DFT results

Within r²SCAN, MgZnGe (Pnma) is found to have a ⟨ε2^inter⟩ (800–2500 nm) of 7.5. Bi2In2Se5 (P-3m1) was studied in r²SCAN+rVV10, where its ⟨ε2^inter⟩ (800–2500 nm) equals 14.